| Compound | Case | Theory | Remark | Thermodynamic charge-state transition energy (+2/+1) measured from the valence band top of 4H-SiC [eV] |
|---|---|---|---|---|
| H-decorated P_C near the interface of SiO₂ on 4H-SiC(11-20) | depth 2.1 Å in 4H-SiC, interface 1 | TASK | one site in one model; a metastable level in HSE06; includes a wider rearrangement of the stack; its depth differs with its charge; the same calculation in HSE06 missed its lab check | 1.02 |